First-principles data

Q: What does PBEsol give for the (11-20) SnPbSe2 surface (R-3m) (6.4 Å slab)?
A: The mean distance to the nearest neighbour is 2.889 Å, the distance between the film's outermost nuclei is 4.076 Å and the shortest distance between two atoms is 2.834 Å.

Q: What does PBEsol give for the (11-20) surface of TiW2 (P-3m1) (4.4 Å film)?
A: The mean distance to the nearest neighbour is 2.545 Å, the distance between the film's outermost nuclei is 2.250 Å and the shortest distance between two atoms is 2.510 Å.

Q: What does PBEsol give for the (010) M'-TaYO4 surface (5.4 Å slab)?
A: The mean distance to the nearest neighbour is 1.942 Å, the distance between the film's outermost nuclei is 4.515 Å and the shortest distance between two atoms is 1.837 Å.

Q: What does PBEsol give for the (110) surface of beta-Y2Si2O7 (C2/m) (5.4 Å film)?
A: The mean distance to the nearest neighbour is 1.734 Å, the distance between the film's outermost nuclei is 4.146 Å and the shortest distance between two atoms is 1.622 Å.

Task: estimate the PBE result for the (110) beta-CsCl surface (12.5 Å slab).
Answer: mean distance to the nearest neighbour 3.439 Å, distance between the film's outermost nuclei 9.781 Å and shortest distance between two atoms 3.414 Å

Task: estimate the PBEsol result for the (110) surface of rutile TiO2 (P42/mnm) (9.7 Å film).
Answer: mean distance to the nearest neighbour 1.884 Å, distance between the film's outermost nuclei 8.928 Å and shortest distance between two atoms 1.827 Å

Q: What does PBEsol give for the (11-20) SnGe2SeTe2 surface (P3m1) (6.3 Å slab)?
A: The mean distance to the nearest neighbour is 2.649 Å, the distance between the film's outermost nuclei is 4.152 Å and the shortest distance between two atoms is 2.559 Å.

Q: What does r2SCAN give for the (010) surface of HfTiS4 (Pc) (6.2 Å film)?
A: The mean distance to the nearest neighbour is 2.349 Å, the distance between the film's outermost nuclei is 5.501 Å and the shortest distance between two atoms is 2.244 Å.

Task: estimate the PBE+D3(BJ) result for a 2D slab of LuYCl6 (C2) (4-layer).
Answer: mean distance to the nearest neighbour 2.601 Å, height between the outermost atoms 20.88 Å and mean spacing of the layers 5.970 Å

Q: What does PBEsol give for the (110) CdAgSb surface (F-43m) (6.9 Å slab)?
A: The mean distance to the nearest neighbour is 2.767 Å, the distance between the film's outermost nuclei is 5.021 Å and the shortest distance between two atoms is 2.703 Å.

Q: What does PBE give for the (110) WGeSi surface (I4mm) (13.9 Å slab)?
A: The mean distance to the nearest neighbour is 2.581 Å, the distance between the film's outermost nuclei is 12.04 Å and the shortest distance between two atoms is 2.499 Å.

Q: What does PBEsol give for the (100) Bi2O2Se surface (I4/mmm) (3.9 Å slab)?
A: The mean distance to the nearest neighbour is 2.265 Å, the distance between the film's outermost nuclei is 1.960 Å and the shortest distance between two atoms is 2.095 Å.

Q: What does PBEsol give for the (100) surface of rutile CrO2 (P42/mnm) (11.0 Å film)?
A: The mean distance to the nearest neighbour is 1.839 Å, the distance between the film's outermost nuclei is 10.62 Å and the shortest distance between two atoms is 1.758 Å.

Task: estimate the PBEsol result for the (110) full-Heusler AlFeCo2 surface (8.0 Å slab).
Answer: mean distance to the nearest neighbour 2.377 Å, distance between the film's outermost nuclei 6.216 Å and shortest distance between two atoms 2.350 Å

Q: What does PBE give for the (11-20) wurtzite GaSb surface (P63mc) (6.6 Å slab)?
A: The mean distance to the nearest neighbour is 2.672 Å, the distance between the film's outermost nuclei is 4.854 Å and the shortest distance between two atoms is 2.654 Å.

Q: What does PBE give for the (11-20) ordered Hf0.5Ti0.5C surface (R-3m) (4.8 Å slab)?
A: The mean distance to the nearest neighbour is 2.172 Å, the distance between the film's outermost nuclei is 3.134 Å and the shortest distance between two atoms is 2.131 Å.

Task: estimate the PBEsol result for the (110) ordered CoGa0.5Al0.5 surface (P4/mmm) (6.0 Å slab).
Answer: mean distance to the nearest neighbour 2.413 Å, distance between the film's outermost nuclei 4.366 Å and shortest distance between two atoms 2.367 Å

Task: estimate the rev-vdW-DF2 result for a 2D slab of PbGePBr (Pmn21) (1 ML).
Answer: mean distance to the nearest neighbour 2.642 Å, height between the outermost atoms 9.294 Å, lattice constant a 3.869 Å and lattice constant b 4.548 Å

Q: What does r2SCAN give for the (11-20) ordered InP0.5As0.5 surface (R3m) (6.3 Å slab)?
A: The mean distance to the nearest neighbour is 2.571 Å, the distance between the film's outermost nuclei is 4.849 Å and the shortest distance between two atoms is 2.514 Å.

Task: estimate the PBEsol result for the (11-20) Co2Fe surface (P-3m1) (6.2 Å slab).
Answer: mean distance to the nearest neighbour 2.379 Å, distance between the film's outermost nuclei 4.984 Å and shortest distance between two atoms 2.332 Å

Q: What does PBE give for the (010) GeSi2N4 surface (P21/m) (6.0 Å slab)?
A: The mean distance to the nearest neighbour is 1.698 Å, the distance between the film's outermost nuclei is 4.970 Å and the shortest distance between two atoms is 1.616 Å.

Task: estimate the PBEsol result for the (11-20) surface of Zn2SeTe (R3m) (4.1 Å film).
Answer: mean distance to the nearest neighbour 2.423 Å, distance between the film's outermost nuclei 2.777 Å and shortest distance between two atoms 2.369 Å

Task: estimate the PBE result for the (100) AlLaO3 surface (I4/mcm) (10.8 Å slab).
Answer: mean distance to the nearest neighbour 1.986 Å, distance between the film's outermost nuclei 10.10 Å and shortest distance between two atoms 1.823 Å

Q: What does r2SCAN give for the (100) MoTiSi2 surface (Pmn21) (5.9 Å slab)?
A: The mean distance to the nearest neighbour is 2.444 Å, the distance between the film's outermost nuclei is 4.128 Å and the shortest distance between two atoms is 2.396 Å.